Formula	Symmetry	System	Method	a [Å]	Unit-cell edge length b [Å]	Cell parameter along the c axis [Å]	⟨d_NN⟩ (dopant site, 6-fold coordination) [Å]	Relative change in mean atomic volume [%]
NbW2CN2	Amm2	O substituting for N (next to 2 Nb and 4 W), 10% O	r2SCAN meta-GGA	2.861	2.920	15.13	2.256	0.392